{"compound": "Si3Ge2Sn", "space_group": "Cm", "system": "Mg substitutional on Sn (Mg_Sn) (next to 4 Ge), substituted fraction x = 1/6", "method": "PET-OMAD-S (machine-learned potential)", "substitution energy [eV]": 0.67}
{"compound": "K4MnCl6", "space_group": "Im-3m", "system": "I substituting for Cl, 1 in 18", "method": "TM", "remark": "doubtful: it includes the strain energy of another functional's geometry", "substitution energy [eV]": 0.79}
{"compound": "Ni2AuSn", "space_group": "I4/mmm", "method": "vdW-DF3-opt1", "density of states within about 0.2 eV of the Fermi level [states/eV per atom]": 0.573}
{"compound": "SrUO4", "space_group": "R-3m", "system": "(11-20) surface, 3.9 Å film", "method": "r2SCAN+D3(BJ)-ATM", "surface energy [J/m²]": 0.84}
{"compound": "Ga2AlN2P(100) surface", "space_group": "Imm2", "system": "8.5 Å thin film", "method": "DFT (PBEsol)", "surface energy [J/m²]": 1.05}
{"compound": "Pt12AgZn3", "space_group": "P4/mmm", "system": "neutral Ag-on-Zn antisite defect (Ag_Zn) (site 1 of 2), 32-atom simulation cell, with respect to the elemental phases", "method": "DFT (r2SCAN)", "formation energy [eV]": 1.60}
{"compound": "InAg", "space_group": "Pmma", "method": "r2SCAN+SOC", "remark": "doubtful: it includes the strain energy of another functional's geometry", "energy of mixing from Ag and In in the P63/mmc structure [meV/atom]": -12.92}
{"compound": "PbCd4Te5(100) surface", "space_group": "Imm2", "system": "4.6 Å thin film", "method": "hybrid DFT (HSE06)", "computed band gap [eV]": 2.69}
{"compound": "Cs3KNa2P3H3", "space_group": "R3", "method": "DFT (PBEsol)", "remark": "doubtful", "hole mass (harmonic mean over directions) [m_e]": 1.333}
{"compound": "Sc2TiZnN", "space_group": "P4/mmm", "system": "neutral vacant Sc site (Va_Sc), 30-atom simulation cell, with respect to the elemental phases", "method": "MACE-MPA-0 (machine-learned potential)", "formation energy [eV]": 2.69}
{"compound": "Mg2Cd5Te7", "space_group": "R3m", "system": "Cl substituting for Te (site 6 of 7), 1 in 21", "method": "hybrid DFT (HSE06)", "computed widest gap near the Fermi level [eV]": 1.219, "computed gap between filled and empty levels [eV]": 0.000}
{"compound": "Ti4Fe", "space_group": "I4/m", "method": "MACE-MPA-0 (machine-learned potential)", "elastic constant C44 [GPa]": 35.73, "Poisson's ratio (Hill average)": 0.376, "longitudinal speed of sound in a polycrystal [km/s]": 5.781, "transverse speed of sound in a polycrystal [km/s]": 2.575, "elastic Debye temperature [K]": 348.6}
{"compound": "ScTl2InBr6", "space_group": "R3", "method": "DFT (r2SCAN)", "lattice constant a [Å]": 8.045, "lattice constant c [Å]": 19.30}
{"compound": "Sc6AlN7", "space_group": "C2/m", "system": "(001) surface, 13.8 Å film", "method": "HSEsol", "electron affinity [eV]": 2.83}
{"compound": "Hf3TaRh2", "space_group": "P4/mmm", "method": "PET-MAD-S 1.6 (machine-learned potential)", "shear modulus (Hill average) [GPa]": 41.46, "Young's modulus (Hill average) [GPa]": 113.6, "elastic constant C11 [GPa]": 183.9, "elastic constant C12 [GPa]": 157.7, "elastic constant C13 [GPa]": 112.3, "elastic constant C33 [GPa]": 183.4}
{"compound": "OsTlO3", "space_group": "R-3", "system": "neutral Tl-on-Os antisite, 40-atom cell", "method": "HSEsol", "remark": "doubtful", "computed widest gap near the Fermi level [eV]": 0.498}